First-principles data

compound; space group; system; functional; ionization potential [eV]
Sr2SnO4; P42/ncm; (001) surface; r²SCAN; 4.41